First-principles data

[PET-OMat-S (machine-learned potential)] Cu3NiAl8 (space group Pm-3m): lowest zone-centre optic mode frequency (negative when imaginary) = 146.8 cm-1
[SevenNet-0 (machine-learned potential)] ZrNbN2 (space group P4/mmm, tetragonal), +1.12% [110]/[001] shear strain: lowest zone-centre optic mode frequency (negative when imaginary) = -215.8 cm-1
[PBEsol] KLuO2 (space group P6_3/mmc, hexagonal): lowest zone-centre optic mode frequency (negative when imaginary) = 40.91 cm-1, average high-frequency dielectric constant = 3.747, n∞ (orientational average) = 1.936, birefringence (ne − no) = -0.158
[r²SCAN] CdTl4Sb4Se (space group R3m): lowest zone-centre optic mode frequency (negative when imaginary) = 18.27 cm-1
[PET-OMAD-S (machine-learned potential)] WMoPd4 (space group P4/mmm, tetragonal): lowest zone-centre optic mode frequency (negative when imaginary) = 65.57 cm-1
[r²SCAN] MgCd2Se3 (space group Cmc21), +2% biaxial strain in the (001) plane, other dimensions held: lowest zone-centre optic mode frequency (negative when imaginary) = 41.80 cm-1
[PET-OMAD-S (machine-learned potential)] ScAl2N3 (space group I-4m2, tetragonal), at a pressure of 10 GPa: lowest zone-centre optic mode frequency (negative when imaginary) = 205.5 cm-1, average lattice thermal conductivity at 300 K = 109.0 W/(m K), in-plane (⊥ c) lattice thermal conductivity at 300 K = 136.1 W/(m K), direction-averaged lattice contribution to the thermal conductivity at 300 K with every element isotopically pure = 109.2 W/(m K)
[r²SCAN] delafossite LaCuO2 (space group R-3m), -2.4% biaxial strain in the (0001) plane: lowest zone-centre optic mode frequency (negative when imaginary) = 116.8 cm-1
[PET-OMAD-S (machine-learned potential)] MgHg2Te3 (space group Cmc2_1, orthorhombic): lowest zone-centre optic mode frequency (negative when imaginary) = 15.60 cm-1, average lattice thermal conductivity at 300 K = 0.411 W/(m K), direction-averaged lattice contribution to the thermal conductivity at 300 K with every element isotopically pure = 0.412 W/(m K)
[r²SCAN] CuF3 (space group R-3c), +2.4% biaxial strain in the (10-10) plane: lowest zone-centre optic mode frequency (negative when imaginary) = 81.62 cm-1
[PET-OMAD-S (machine-learned potential)] Na2InBiI6 (space group R3, rhombohedral): lowest zone-centre optic mode frequency (negative when imaginary) = 25.57 cm-1
[LDA] ScZrRuCo (space group F-43m, cubic), constrained to the ScZrRuIr lattice: lowest zone-centre optic mode frequency (negative when imaginary) = 157.2 cm-1
[GFN1-xTB (tight binding)] InGa5P5Sb (space group P3m1, trigonal), -1.2% (0001) biaxial strain: lowest zone-centre optic mode frequency (negative when imaginary) = 25.81 cm-1
[r²SCAN] Cd2Zn3S2Se3 (space group Imm2, orthorhombic), +1% (001) biaxial strain: lowest zone-centre optic mode frequency (negative when imaginary) = 35.82 cm-1, average high-frequency dielectric constant = 6.129, n∞ (orientational average) = 2.476
[PET-MAD-S 1.6+D3(BJ) (machine-learned potential)] In3Ga3N4As2 (space group P3m1): lowest zone-centre optic mode frequency (negative when imaginary) = 26.91 cm-1
[HSE06] TiPtCu (space group P-6m2, hexagonal): lowest zone-centre optic mode frequency (negative when imaginary) = -35.10 cm-1
[r²SCAN] YV2Ge2 (space group I4/mmm, tetragonal): lowest zone-centre optic mode frequency (negative when imaginary) = 130.9 cm-1, phonon-limited in-plane resistivity ρab at 300 K = 18.40 uOhm cm, phonon-limited electrical resistivity ρc at 300 K = 140.3 uOhm cm, e-ph coupling constant = 0.189, conduction-electron mean free path at 300 K = 8.856 nm
[PET-OMAD-S (machine-learned potential)] Mg6Ga3Si2Ge (space group C2), -2.4% biaxial strain in the (001) plane, other dimensions held: lowest zone-centre optic mode frequency (negative when imaginary) = 73.39 cm-1
[HSE06] Hg2Zn2SeTe3 (space group P-4m2, tetragonal): lowest zone-centre optic mode frequency (negative when imaginary) = 20.24 cm-1
[r²SCAN] BeZn3S4 (space group P-4m2, tetragonal): lowest zone-centre optic mode frequency (negative when imaginary) = 82.85 cm-1, average high-frequency dielectric constant = 5.314, n∞ (orientational average) = 2.305, birefringence (ne − no) = 0.017
[PET-OMat-S (machine-learned potential)] Ag4Ti2S2Te3Se (space group P1, triclinic): lowest zone-centre optic mode frequency (negative when imaginary) = 23.50 cm-1
[PBEsol] BeAg2SnTe4 (space group I-42m, tetragonal), +1.5% [100]/[001] shear strain: lowest zone-centre optic mode frequency (negative when imaginary) = 37.18 cm-1
[SG4] pyrite-type lead(IV) oxide: lowest zone-centre optic mode frequency (negative when imaginary) = -43.48 cm-1
[PET-OMAD-S (machine-learned potential)] Ta8Al (space group I4/mmm, tetragonal), +1% (001) biaxial strain: lowest zone-centre optic mode frequency (negative when imaginary) = 47.68 cm-1